First-principles data

| formula | system | functional | remark | quadrupole coupling C_Q of ¹⁷O [MHz] |
|---|---|---|---|---|
| a-InGaZnO (In:Ga:Zn = 3:1:1) | O atom (bonded to 4 In; 3.08 Å from the defect) at an O vacancy holding one H (charge -1; as H on metal; the missing O was bonded to 3 In; nearest metals In at 1.8 Å, In at 2.0 Å, In at 2.5 Å, Zn at 2.6 Å and In at 3.6 Å) | LAK on r2SCAN geometries | such values missed their lab check; a learned potential made the glass; metals trap two of the electrons, and in HSE06 such forms are almost never as stable as charge +1 | 3.66 |